Simulation summary

| crystal | space group | functional | compression modulus [GPa] |
|---|---|---|---|
| zinc tin bromide ZnSn2Br6 | Cm | r2SCAN | 8 |
| CsAuSiTe3 | P2_13 | r²SCAN+rVV10 | 18 |